At the DD-PBE0 on HSE06 geometries level, the vacancy-C pair (V$_\text{Si}$–C$_\text{Si}$) in 4H-CSi (space group P6$_{3}$mc) (4H polytype, charge -1, spin 3/2, on the hexagonal site of Si and the quasi-cubic site of Si, about Cs symmetry, nucleus: Si with 4 C at 1.82 to 1.90 Å, 3.79 Å from the atom with the most spin, mean of 2 alike) (remark: the isotropic part lacks core polarization) shows an isotropic ²⁹Si hyperfine coupling a of 9.21 MHz and an axial ²⁹Si hyperfine coupling b (A∥ = a + 2b) of -0.22 MHz. According to DD-PBE0 on HSE06 geometries, the N-Sn pair (N$_\text{i}$–Sn$_\text{Si}$) in Si (charge 0, spin 1/2, about Cs symmetry, nucleus: Si with 1 N at 1.76 Å and 3 Si at 2.33 to 2.44 Å, 3.05 Å from the atom with the most spin) (remark: sensitive to the k-mesh; the isotropic part lacks core polarization) has an isotropic ²⁹Si hyperfine coupling a of -45.6 MHz and an axial ²⁹Si hyperfine coupling b (A∥ = a + 2b) of -0.61 MHz. According to HSE06, the vacancy-C pair (V$_\text{Si}$–C$_\text{Si}$) in β-N$_{4}$Si$_{3}$ (space group P6$_{3}$/m) (charge 0, spin 1, about C1 symmetry, nucleus: Si with 4 N at 1.70 to 1.80 Å, 1.7 Å from the atom with the most spin) (remark: the ground state is unsure; the isotropic part lacks core polarization) has an isotropic ²⁹Si hyperfine coupling a of 15.8 MHz and an axial ²⁹Si hyperfine coupling b (A∥ = a + 2b) of -0.84 MHz. According to PBEsol on HSE06 geometries, Fe at the Si position in N$_{2}$OSi$_{2}$ (space group Cmc2$_{1}$) (charge -2, spin 2, about C1 symmetry, nucleus: Si with 3 N at 1.64 to 1.75 Å and 1 O at 1.65 Å, 2.97 Å from the atom with the most spin) (remark: the isotropic part lacks core polarization) has an isotropic ²⁹Si hyperfine coupling a of -1.01 MHz and an axial ²⁹Si hyperfine coupling b (A∥ = a + 2b) of -0.45 MHz. According to PBEsol on HSE06 geometries, the vacancy-Mg pair (V$_\text{O}$–Mg$_\text{Si}$) in alpha-quartz O$_{2}$Si (charge -1, spin 1/2, about C1 symmetry, nucleus: Si with 3 O at 1.61 to 1.62 Å, with the most spin) (remark: the isotropic part lacks core polarization) has an isotropic ²⁹Si hyperfine coupling a of -964 MHz and an axial ²⁹Si hyperfine coupling b (A∥ = a + 2b) of -50.2 MHz.